We ran TM on trigonal BaSi2 (P-3m1) (at 2 GPa) and found that its DOS near EF (about ±0.2 eV) is 0.413 states/eV per atom. When intermetallic TiTaNbRu3 (P4mm, No. 99) is calculated with hybrid DFT (HSE06), the DOS near EF (about ±0.2 eV) is 0.598 states/eV per atom. When NbRu3 (Pm-3m) (on the lattice of NbNi3) is calculated with DFT (r2SCAN), the DOS near EF (about ±0.2 eV) is 0.822 states/eV per atom and the ⟨vF⟩ is 6.390 10⁵ m/s. When TaNi6Sn (P4/mmm) (on the lattice of TaPt6Sn) is calculated with DFT (LDA), the DOS near EF (about ±0.2 eV) is 0.751 states/eV per atom. When ScTe (P-6m2) is calculated with DFT (r2SCAN), the DOS near EF (about ±0.2 eV) is 1.336 states/eV per atom, the ⟨vF⟩ is 2.583 10⁵ m/s, the Drude plasma energy ħω_p averaged over directions is 3.524 eV, the ħω_p,ab is 3.607 eV, the ωp ∥ c is 3.350 eV and the ρ × λ (directional average) is 12.38 10⁻¹⁶ Ω m². We ran MS2 on the yttrium hafnium platinum silicide YHfPt4Si2 (P-6m2, No. 187) (lattice fixed to that of YHfPt4Ga2) and found that its DOS near EF (about ±0.2 eV) is 0.188 states/eV per atom. We ran DFT (r2SCAN) on intermetallic TiMo (I4/mmm, No. 139) and found that its DOS near EF (about ±0.2 eV) is 1.272 states/eV per atom. We ran DFT-PBEsol on the molybdenum vanadium silicide Mo3VSi4 (Pmmm, No. 47) and found that its DOS near EF (about ±0.2 eV) is 0.700 states/eV per atom. When hafnium indium carbide MAX phase is calculated with DFT (r2SCAN), the DOS near EF (about ±0.2 eV) is 0.236 states/eV per atom. When Sb3Al2PAs4 (R3m, No. 160) is calculated with hybrid DFT (HSE06), the DOS near EF (about ±0.2 eV) is 0.274 states/eV per atom. When the titanium oxide Ti6O (P-31m, No. 162) (-1% (11-20) biaxial strain) is calculated with hybrid DFT (HSE06), the DOS near EF (about ±0.2 eV) is 0.443 states/eV per atom, the strain energy per atom is 2.768 meV atom⁻¹ and the mean biaxial stress (tension positive) is -3.000 GPa. When the barium strontium indium nitride Ba2SrInN (P4/mmm, No. 123) is calculated with MS-PBEl, the DOS near EF (about ±0.2 eV) is 1.315 states/eV per atom. We ran DFT (LDA) on intermetallic Pd3Ag (Pm-3m, No. 221) (-2.25% (001) biaxial strain) and found that its DOS near EF (about ±0.2 eV) is 1.055 states/eV per atom. When the copper silver silicide Cu5AgSi (P4/mmm, No. 123) is calculated with hybrid DFT (HSE06), the DOS near EF (about ±0.2 eV) is 0.245 states/eV per atom. When intermetallic Ti4Mo3Ir (Pmmm, No. 47) is calculated with DFT (r2SCAN), the DOS near EF (about ±0.2 eV) is 1.115 states/eV per atom. We ran HSE12s on CuAl2 (copper dialuminide) (Cmcm, No. 63) and found that its DOS near EF (about ±0.2 eV) is 0.295 states/eV per atom. We ran DFT (LDA) on Ni2Ge (dinickel germanide) (P6_3/mmc, No. 194) and found that its DOS near EF (about ±0.2 eV) is 0.608 states/eV per atom. When AgCuSi (P-6m2) is calculated with r2SCAN+D3(BJ), the DOS near EF (about ±0.2 eV) is 0.275 states/eV per atom and the ⟨vF⟩ is 8.594 10⁵ m/s. We ran DFT-PBEsol on Nb2W5 (R-3m) and found that its DOS near EF (about ±0.2 eV) is 0.396 states/eV per atom, its modulus of rigidity (Hill average) is 123.2 GPa, its Young's modulus (Voigt–Reuss–Hill average) is 322.3 GPa, its C11 is 441.0 GPa, its C12 is 197.1 GPa and its C13 is 205.6 GPa. We ran hybrid DFT (HSE06) on V2WMo (Fm-3m) (at 1.5 GPa) and found that its DOS near EF (about ±0.2 eV) is 0.633 states/eV per atom and its ⟨vF⟩ is 7.062 10⁵ m/s. When Ti3Zn2Al (Cmmm) is calculated with r2SCAN+D3(BJ), the DOS near EF (about ±0.2 eV) is 0.903 states/eV per atom. When intermetallic Mg2Co3Ga (R-3m, No. 166) is calculated with LDA (VWN), the DOS near EF (about ±0.2 eV) is 1.023 states/eV per atom, the spin polarisation near the Fermi level is -55.53 % and the maximum local spin moment is 1.208 Bohr magnetons. When MnP-type tungsten monophosphide is calculated with hybrid DFT (HSE06), the DOS near EF (about ±0.2 eV) is 0.286 states/eV per atom. We ran hybrid DFT (HSE06) on intermetallic TaRhCo (P6_3/mmc, No. 194) and found that its DOS near EF (about ±0.2 eV) is 0.669 states/eV per atom.